First-principles data

VCo$_{2}$Al$_{3}$ (P4/mmm)
functional: r2SCAN meta-GGA
absolute value of the nuclear quadrupole coupling constant of cobalt: 25.5 MHz
position of the highest-frequency peak in the cobalt NQR spectrum: 5.47 MHz

NaLi$_{2}$CuS$_{2}$ (Ibam)
functional: r2SCAN meta-GGA
absolute value of the nuclear quadrupole coupling constant of lithium: 0.108 MHz
position of the highest-frequency peak in the lithium NQR spectrum: 0.054 MHz
electric field gradient (EFG) V$_{zz}$ at copper nuclei: -9.89 ×10²¹ V/m²
η of the EFG at Cu: 0.18
absolute value of the nuclear quadrupole coupling constant of copper: 52.6 MHz
position of the highest-frequency peak in the copper NQR spectrum: 26.4 MHz

LaAlF$_{6}$ (R$\bar{3}$m)
functional: r2SCAN meta-GGA
absolute value of the nuclear quadrupole coupling constant of aluminum: 1.54 MHz
position of the highest-frequency peak in the aluminum NQR spectrum: 0.462 MHz
electric field gradient (EFG) V$_{zz}$ at fluorine nuclei: -6.82 ×10²¹ V/m²
η of the EFG at F: 0.74

SrCuScS$_{3}$ (Cmcm)
functional: r2SCAN meta-GGA
absolute value of the nuclear quadrupole coupling constant of copper: 4.70 MHz
position of the highest-frequency peak in the copper NQR spectrum: 2.60 MHz
electric field gradient (EFG) V$_{zz}$ at scandium nuclei: 0.76 ×10²¹ V/m²
η of the EFG at Sc: 0.12
absolute value of the nuclear quadrupole coupling constant of scandium: 4.06 MHz
position of the highest-frequency peak in the scandium NQR spectrum: 0.868 MHz

CsRb$_{2}$ZnH$_{5}$ (I4/mcm)
functional: r2SCAN meta-GGA
absolute value of the nuclear quadrupole coupling constant of rubidium: 10.4 MHz
position of the highest-frequency peak in the rubidium NQR spectrum: 5.18 MHz
electric field gradient (EFG) V$_{zz}$ at zinc nuclei: -1.00 ×10²¹ V/m²
η of the EFG at Zn: 0.00
absolute value of the nuclear quadrupole coupling constant of zinc: 2.94 MHz
position of the highest-frequency peak in the zinc NQR spectrum: 0.882 MHz

NiPdCu$_{2}$ (P4/mmm)
functional: r2SCAN meta-GGA
absolute value of the nuclear quadrupole coupling constant of palladium: 8.02 MHz
position of the highest-frequency peak in the palladium NQR spectrum: 2.41 MHz
electric field gradient (EFG) V$_{zz}$ at copper nuclei: -0.44 ×10²¹ V/m²
η of the EFG at Cu: 0.00
absolute value of the nuclear quadrupole coupling constant of copper: 2.33 MHz
position of the highest-frequency peak in the copper NQR spectrum: 1.16 MHz

Ru3Sn2S2 (R-3m)
functional: r2SCAN meta-GGA
absolute value of the nuclear quadrupole coupling constant of sulfur: 4.34 MHz
position of the highest-frequency peak in the sulfur NQR spectrum: 2.17 MHz

Cu$_{2}$AlSe$_{2}$S (Cc)
functional: r2SCAN meta-GGA
absolute value of the nuclear quadrupole coupling constant of sulfur: 5.80 MHz
position of the highest-frequency peak in the sulfur NQR spectrum: 3.32 MHz

Ni$_{5}$PdSbTe$_{2}$ (I4mm)
functional: r2SCAN meta-GGA
absolute value of the nuclear quadrupole coupling constant of antimony: 49.2 MHz
position of the highest-frequency peak in the antimony NQR spectrum: 14.8 MHz

TlAgTiBr$_{6}$ (P312)
functional: r2SCAN+rVV10
absolute value of the nuclear quadrupole coupling constant of titanium: 0.748 MHz
position of the highest-frequency peak in the titanium NQR spectrum: 0.160 MHz
electric field gradient (EFG) V$_{zz}$ at bromine nuclei: 18.0 ×10²¹ V/m²
η of the EFG at Br: 0.51
absolute value of the nuclear quadrupole coupling constant of bromine: 134 MHz
position of the highest-frequency peak in the bromine NQR spectrum: 69.9 MHz

HfNbSn$_{4}$ (I4/mcm)
functional: r2SCAN meta-GGA
absolute value of the nuclear quadrupole coupling constant of niobium: 26.5 MHz
position of the highest-frequency peak in the niobium NQR spectrum: 4.42 MHz
electric field gradient (EFG) V$_{zz}$ at tin nuclei: -23.7 ×10²¹ V/m²
η of the EFG at Sn: 0.25

Ca2Rh5Ga2Sn (P4/mbm)
functional: r2SCAN meta-GGA
absolute value of the nuclear quadrupole coupling constant of gallium: 3.46 MHz
position of the highest-frequency peak in the gallium NQR spectrum: 1.76 MHz
electric field gradient (EFG) V$_{zz}$ at tin nuclei: 10.8 ×10²¹ V/m²
η of the EFG at Sn: 0.00

MgGa$_{2}$GeN$_{4}$ (I$\bar{4}$2m)
functional: r2SCAN meta-GGA
absolute value of the nuclear quadrupole coupling constant of gallium: 5.26 MHz
position of the highest-frequency peak in the gallium NQR spectrum: 2.63 MHz
electric field gradient (EFG) V$_{zz}$ at germanium nuclei: -2.25 ×10²¹ V/m²
η of the EFG at Ge: 0.00
absolute value of the nuclear quadrupole coupling constant of germanium: 10.7 MHz
position of the highest-frequency peak in the germanium NQR spectrum: 1.78 MHz

Rb$_{2}$CuZnF$_{6}$ (Pmmm)
functional: r2SCAN+U
absolute value of the nuclear quadrupole coupling constant of copper: 181 MHz
position of the highest-frequency peak in the copper NQR spectrum: 91.2 MHz
electric field gradient (EFG) V$_{zz}$ at zinc nuclei: -2.03 ×10²¹ V/m²
η of the EFG at Zn: 0.03
absolute value of the nuclear quadrupole coupling constant of zinc: 5.98 MHz
position of the highest-frequency peak in the zinc NQR spectrum: 1.79 MHz

Sc$_{3}$Hf$_{3}$FeBi$_{2}$ (P$\bar{6}$2m)
functional: r2SCAN meta-GGA
absolute value of the nuclear quadrupole coupling constant of bismuth: 10.7 MHz
position of the highest-frequency peak in the bismuth NQR spectrum: 1.78 MHz

BaBi2Nb2O9 (Cmc21)
functional: r2SCAN meta-GGA
absolute value of the nuclear quadrupole coupling constant of bismuth: 565 MHz
position of the highest-frequency peak in the bismuth NQR spectrum: 93.0 MHz
electric field gradient (EFG) V$_{zz}$ at niobium nuclei: -5.53 ×10²¹ V/m²
η of the EFG at Nb: 0.76
absolute value of the nuclear quadrupole coupling constant of niobium: 42.8 MHz
position of the highest-frequency peak in the niobium NQR spectrum: 6.79 MHz

LiPuO$_{2}$(AsO$_{4}$) (P$\bar{1}$)
functional: r2SCAN meta-GGA
absolute value of the nuclear quadrupole coupling constant of arsenic: 7.54 MHz
position of the highest-frequency peak in the arsenic NQR spectrum: 4.09 MHz

RbNa$_{2}$InBr$_{6}$ (R3)
functional: r2SCAN+rVV10
absolute value of the nuclear quadrupole coupling constant of indium: 13.8 MHz
position of the highest-frequency peak in the indium NQR spectrum: 2.30 MHz

V$_{2}$Ru$_{5}$As (Pbam)
functional: r2SCAN meta-GGA
absolute value of the nuclear quadrupole coupling constant of arsenic: 66.7 MHz
position of the highest-frequency peak in the arsenic NQR spectrum: 34.6 MHz

RbNaAuAs (P2$_{1}$/m)
functional: r2SCAN+rVV10
absolute value of the nuclear quadrupole coupling constant of sodium: 1.40 MHz
position of the highest-frequency peak in the sodium NQR spectrum: 0.712 MHz
electric field gradient (EFG) V$_{zz}$ at arsenic nuclei: -9.15 ×10²¹ V/m²
η of the EFG at As: 0.35
absolute value of the nuclear quadrupole coupling constant of arsenic: 68.8 MHz
position of the highest-frequency peak in the arsenic NQR spectrum: 35.1 MHz

Zr$_{3}$PdPt$_{2}$ZnAl$_{2}$ (Amm2)
functional: r2SCAN meta-GGA
absolute value of the nuclear quadrupole coupling constant of zinc: 5.59 MHz
position of the highest-frequency peak in the zinc NQR spectrum: 1.53 MHz
electric field gradient (EFG) V$_{zz}$ at aluminum nuclei: 0.75 ×10²¹ V/m²
η of the EFG at Al: 0.62
absolute value of the nuclear quadrupole coupling constant of aluminum: 2.67 MHz
position of the highest-frequency peak in the aluminum NQR spectrum: 0.753 MHz

ScPd2Si (Pnma)
functional: r2SCAN meta-GGA
absolute value of the nuclear quadrupole coupling constant of palladium: 69.3 MHz
position of the highest-frequency peak in the palladium NQR spectrum: 18.9 MHz
electric field gradient (EFG) V$_{zz}$ at silicon nuclei: 1.61 ×10²¹ V/m²
η of the EFG at Si: 0.40

Zr$_{2}$NiPdAg$_{2}$In$_{2}$ (P$\bar{4}$m2)
functional: r2SCAN meta-GGA
absolute value of the nuclear quadrupole coupling constant of nickel: 0.296 MHz
position of the highest-frequency peak in the nickel NQR spectrum: 0.148 MHz
electric field gradient (EFG) V$_{zz}$ at palladium nuclei: -0.13 ×10²¹ V/m²
η of the EFG at Pd: 0.00
absolute value of the nuclear quadrupole coupling constant of palladium: 2.15 MHz
position of the highest-frequency peak in the palladium NQR spectrum: 0.644 MHz

ScZr$_{4}$Ti (P$\bar{1}$)
functional: r2SCAN meta-GGA
absolute value of the nuclear quadrupole coupling constant of titanium: 10.2 MHz
position of the highest-frequency peak in the titanium NQR spectrum: 1.98 MHz

riotintoite (Al(SO$_{4}$)(OH)·3H$_{2}$O)
functional: r2SCAN+rVV10
absolute value of the nuclear quadrupole coupling constant of sulfur: 3.55 MHz
position of the highest-frequency peak in the sulfur NQR spectrum: 1.98 MHz

ordered In$_{0.5}$Ga$_{0.5}$PS$_{4}$ (P222)
functional: r2SCAN+rVV10
absolute value of the nuclear quadrupole coupling constant of gallium: 14.1 MHz
position of the highest-frequency peak in the gallium NQR spectrum: 8.00 MHz

SrPdBr$_{4}$ (I$\bar{4}$m2)
functional: r2SCAN+rVV10
absolute value of the nuclear quadrupole coupling constant of bromine: 270 MHz
position of the highest-frequency peak in the bromine NQR spectrum: 144 MHz

V$_{2}$MoGe (P4$_{2}$/mmc)
functional: r2SCAN meta-GGA
absolute value of the nuclear quadrupole coupling constant of molybdenum: 2.40 MHz
position of the highest-frequency peak in the molybdenum NQR spectrum: 0.720 MHz
electric field gradient (EFG) V$_{zz}$ at germanium nuclei: 2.29 ×10²¹ V/m²
η of the EFG at Ge: 0.48
absolute value of the nuclear quadrupole coupling constant of germanium: 10.8 MHz
position of the highest-frequency peak in the germanium NQR spectrum: 1.77 MHz

Th$_{2}$MgRuTl (P2$_{1}$/m)
functional: r2SCAN meta-GGA
absolute value of the nuclear quadrupole coupling constant of ruthenium: 202 MHz
position of the highest-frequency peak in the ruthenium NQR spectrum: 59.4 MHz
electric field gradient (EFG) V$_{zz}$ at thallium nuclei: 24.6 ×10²¹ V/m²
η of the EFG at Tl: 0.33

Sr$_{2}$MnPd$_{3}$Sn$_{4}$ (P$\bar{4}$m2)
functional: r2SCAN meta-GGA
absolute value of the nuclear quadrupole coupling constant of manganese: 4.28 MHz
position of the highest-frequency peak in the manganese NQR spectrum: 1.28 MHz

C$_{2}$H$_{8}$BiGeNS$_{4}$ (P2$_{1}$)
functional: r2SCAN+rVV10
absolute value of the nuclear quadrupole coupling constant of bismuth: 101 MHz
position of the highest-frequency peak in the bismuth NQR spectrum: 15.6 MHz
electric field gradient (EFG) V$_{zz}$ at germanium nuclei: 3.63 ×10²¹ V/m²
η of the EFG at Ge: 0.93
absolute value of the nuclear quadrupole coupling constant of germanium: 17.2 MHz
position of the highest-frequency peak in the germanium NQR spectrum: 2.66 MHz

Ba2SrGeO (P4/mmm)
functional: r2SCAN+rVV10
absolute value of the nuclear quadrupole coupling constant of strontium: 76.6 MHz
position of the highest-frequency peak in the strontium NQR spectrum: 12.8 MHz
electric field gradient (EFG) V$_{zz}$ at germanium nuclei: -4.44 ×10²¹ V/m²
η of the EFG at Ge: 0.00
absolute value of the nuclear quadrupole coupling constant of germanium: 21.0 MHz
position of the highest-frequency peak in the germanium NQR spectrum: 3.51 MHz